Simulation summary

PBE+D3(BJ) run on Si₂CGe (space group R3m, no. 160), neutral germanium antisite on the silicon site (site 3 of 4), 32-atom cell finished: density of electronic states g(E) within roughly 0.4 eV on either side of the Fermi level = 0.158 states/eV per atom
MACE-MPA-0 (machine-learned potential) run on AlCrTiC (space group P3̄m1, no. 164) (remark: without LO-TO splitting) finished: highest optical phonon frequency at Γ = 629 1/cm
PBE+D3(BJ) run on AsPS₃ (space group P2₁/c, no. 14) finished: mean atomic volume = 22 Å^3/atom
PBEsol run on InCo3BiS2 (space group R-3m) finished: density of electronic states g(E) within roughly 0.4 eV on either side of the Fermi level = 0.577 states/eV per atom, DOS spin polarization near EF = 4.61 %, largest local magnetic moment (spin contribution) = 0.295 μB
rVV10 run on GeBiSbTe4 (space group R3m), sheet, 1 layer (remark: doubtful) finished: VBM depth below vacuum = 5.3 eV
r2SCAN run on Ta₂YLaO₈ (space group C2, no. 5), neutral yttrium antisite on the tantalum site (site 1 of 2), 24-atom cell finished: M_tot per cell = 2 μB, largest local magnetic moment (spin contribution) = 0.641 μB
MACE-MPA-0+D3(BJ) (machine-learned potential) run on MnCdSe₂(112̄0) slab (space group R3m, no. 160), 6.4 Å film finished: surface energy γ = 0.6 J m-2
PBE run on CuPt-ordered GaAs₀.₅Sb₀.₅, neutral hydrogen interstitial, 28-atom cell finished: density of electronic states g(E) within roughly 0.4 eV on either side of the Fermi level = 0.114 states/eV per atom